Simulation summary

According to r2SCAN+rVV10, monoclinic AgUBr5 (C2/c, monoclinic) has a hole effective mass at 3° from the c axis of 2.5 m_0, a hole effective mass along the b axis of 14 m_0 and a m* of holes at 3° from the normal to (100) of 33 m_0.

At the r2SCAN+rVV10 level, monoclinic C13H12N4O (P2_1, monoclinic) shows a hole effective mass along [100] of 6.0 m_0 and a hole effective mass along the b axis of 10 m_0.

At the r2SCAN+rVV10 level, SrAgSb (P63/mmc) shows an effective hole mass parallel to the ab plane of 0.11 m_0 and a m_h* (∥ c) of 0.59 m_0.

According to r²SCAN, triclinic Ca3Mg5Si8O24 (P1, triclinic) has a hole effective mass at 7 degrees from the crystallographic a direction of 3.7 m_0 and a hole effective mass at 22° from the normal to the ac plane of 30 m_0.